Calculated properties

Compound & Symmetry & System & Method & Density of states within about 0.2 eV of the Fermi energy [states/eV per atom] \\
\hline
Nb$_3$Se$_2$ & I4/mmm, No. 139 & ultrathin sheet, 3 monolayers & optB88-vdW & 0.381 \\
Ti$_3$AuAl$_2$ (110) surface & P4/mmm, No. 123 & thickness t = 6.0 Å & GGA-PBEsol & 1.194 \\
YPdAl (001) surface & Pnma, No. 62 & thickness t = 3.8 Å & MS1 & 0.773 \\
PdTeSe & P21/m & - & r²SCAN & 0.440 \\